Simulation summary

Formula & Space group & Case & Theory & Remark & Result & expt. \\
\hline
MgPd$_{5}$ & Cmmm, no. 65 & - & r2SCAN & - & cell volume per atom 15 A^3/atom & - \\
ZrTiSi & Fmmm, no. 69 & - & PBEsol & - & ΔH$_{f}$ -0.8 eV/atom & - \\
Sr2AuO4 & I4/mmm & on the lattice of Sr2CuO4 & r2SCAN+rVV10 & - & DOS within ~0.2 eV of E$_{F}$ 0.085 states/eV per atom & - \\
L12 NiPt3 & Pm-3m & - & EAM (force field) & without LO-TO splitting & top zone-centre optical mode 200 cm⁻¹ & - \\
WTi$_{3}$C$_{4}$ & Amm2, no. 38 & - & r2SCAN & - & crystallographic density D$_{x}$ 5.987 g/cm3; mean nearest-neighbour distance 1.995 angstrom; lattice constant a 3.325 angstrom; lattice parameter b 6.639 angstrom; lattice parameter c 9.434 angstrom; average nearest-neighbor distance at the 4-coordinate Ti site 2.052 angstrom & - \\
Ca$_{3}$PIBr$_{2}$ & P4/mmm, no. 123 & - & HSE06 & without LO-TO splitting & top zone-centre optical mode 237 cm⁻¹ & - \\
LaB$_{2}$C$_{2}$ & I4/mcm, no. 140 & - & r2SCAN & - & DOS within ~0.2 eV of E$_{F}$ 0.154 states/eV per atom & - \\
InHf$_{4}$N$_{4}$ & I4/m, no. 87 & - & PET-OMat-S (machine-learned potential) & - & ΔH$_{f}$ -1.3 eV/atom & - \\
GeSi$_{3}$ & P$\bar{4}$m2, no. 115 & - & Tersoff (force field) & - & cell volume per atom 21 A^3/atom & - \\
SrCaHf2O6 & Imm2 & - & MACE-MPA-0 (machine-learned potential) & - & VRH shear modulus G 87.09 GPa; Hill-averaged Young's modulus 221.1 GPa; Poisson's ratio (Hill) 0.270; polycrystalline longitudinal sound velocity 6.223 km s⁻¹; speed of sound (shear waves, polycrystal) 3.495 km s⁻¹; Debye temperature from elastic wave velocities 486.0 K & - \\
RbRaF6 & Pm-3 & +2% uniaxial strain along [001], other dimensions held & PET-MAD-S 1.6 (machine-learned potential) & without LO-TO splitting & top zone-centre optical mode 259 cm⁻¹ & - \\
PbCd2ZnSe4 & Pm & +2.4% biaxial strain in the (001) plane & r2SCAN & - & cell volume per atom 29 A^3/atom & - \\
Cs$_{2}$HgGeSe$_{4}$ & I$\bar{4}$2m, no. 121 & uniaxial strain ∥ [110]: -2.4% & HSE06 & - & theoretical minimum direct energy gap 2.549 eV & - \\
Ba$_{2}$CaS$_{3}$ & Immm, no. 71 & - & PET-OMAD-S (machine-learned potential) & - & bulk elastic modulus 46 GPa & - \\
Ga5AlSb4As2 & P3m1 & - & MACE-MPA-0 (machine-learned potential) & - & elastic stiffness constant C$_{44}$ 9.95 GPa; Poisson's ratio (Hill) 0.333; Vickers hardness predicted by an empirical model 2.403 GPa; polycrystalline longitudinal sound velocity 3.580 km s⁻¹; speed of sound (shear waves, polycrystal) 1.791 km s⁻¹; Debye temperature from elastic wave velocities 196.4 K & - \\
LiNbO3-type lithium tantalate & - & - & PBEsol & - & softest optical mode frequency at q = 0 (negative if unstable) 138.5 cm⁻¹; directionally averaged lattice thermal conductivity κ$_{L}$ at 300 K 5.901 W/m·K; basal-plane (⊥ c) lattice thermal conductivity at T = 300 K 5.198 W/m·K; κ$_{L}$,c(300 K) 7.307 W/m·K; isotopically pure lattice thermal conductivity κ$_{pure}$ at 300 K, averaged over x, y and z 5.911 W/m·K & thermal conductivity = 4.2 W/(m K) (single crystal), thermal conductivity = 4.4 W/(m K) (trigonal) \\
AgLa$_{2}$Y & P4mm, no. 99 & - & PBEsol & - & bulk elastic modulus 36 GPa & - \\
SrAuIn$_{2}$Ge & I4mm, no. 107 & [110] axis strained by +1%, remaining dimensions unchanged & r2SCAN & - & DOS within ~0.2 eV of E$_{F}$ 0.237 states/eV per atom; strain-induced change in total energy 0.721 meV per atom; uniaxial stress σ (positive in tension) 0.933 GPa & - \\
LaPdZnGe2 & I-4m2 & - & HISS+SOC & - & theoretical bandgap 0.0 eV & - \\
BaNi$_{2}$Ga$_{2}$ & C2/m, no. 12 & - & rSCAN & doubtful: it includes the strain energy of another functional's geometry & ΔH$_{f}$ -0.4 eV/atom & - \\
HgScAu$_{2}$Si$_{2}$ & Amm2, no. 38 & - & LDA & - & DOS within ~0.4 eV of E$_{F}$ 0.297 states/eV per atom & - \\
Sc$_{2}$InN$_{3}$ & C2/m, no. 12 & - & WC & doubtful: it includes the strain energy of another functional's geometry & ΔH$_{f}$ -1.6 eV/atom & - \\
NbCu & Cmcm & - & PBEsol & - & crystallographic density D$_{x}$ 8.953 g/cm3; mean nearest-neighbour distance 2.551 angstrom; lattice constant a 2.596 angstrom; lattice parameter b 10.50 angstrom; lattice parameter c 4.259 angstrom; average nearest-neighbor distance at the 11-coordinate Cu site 2.678 angstrom & - \\
Pt$_{8}$PdAu$_{3}$ & C2/m, no. 12 & - & PBEsol & - & polycrystalline longitudinal sound velocity 3.986 km s⁻¹; speed of sound (shear waves, polycrystal) 1.668 km s⁻¹; Debye temperature from elastic wave velocities 225.4 K & - \\
In$_{3}$V$_{2}$NiSe$_{6}$ & P$\bar{6}$2m, no. 189 & - & r2SCAN & doubtful: the cell and its end members may not have kept one structure & ΔH$_{mix}$ relative to InVSe$_{2}$ (P$\bar{6}$m2) and InNiSe$_{2}$ (P$\bar{6}$m2) 8.960 meV per atom & - \\
Mg$_{2}$AlGaAs$_{2}$O$_{2}$ & Pc, no. 7 & - & LDA & - & ΔH$_{f}$ -1.5 eV/atom & - \\
NaCl-type magnesium selenide & - & [111] axis strained by -3%, remaining dimensions unchanged & r2SCAN & - & strain-induced change in total energy 7.916 meV per atom; uniaxial stress σ (positive in tension) -4.166 GPa & - \\
SrMgZnGa2 & I-4m2 & +1.5% biaxial strain in the (110) plane, other dimensions held & HSE06 & - & DOS within ~0.2 eV of E$_{F}$ 0.406 states/eV per atom; strain-induced change in total energy 3.610 meV per atom; average in-plane stress (tensile positive) 1.585 GPa & - \\
Ge3SSeTe & Cm, no. 8 & - & MACE-MPA-0 (machine-learned potential) & - & cell volume per atom 24 A^3/atom & - \\
Zr$_{2}$B & R$\bar{3}$m, no. 166 & - & r2SCAN & - & DOS within ~0.2 eV of E$_{F}$ 0.542 states/eV per atom & - \\
NbWSSe$_{3}$ & P3m1, no. 156 & - & HSE06+D3(BJ) & - & cell volume per atom 19 A^3/atom & - \\
CsAlSe$_{3}$ & Cc, no. 9 & +0.8% isotropic strain within the (001) plane & r2SCAN & - & softest optical mode frequency at q = 0 (negative if unstable) 26.79 cm⁻¹ & - \\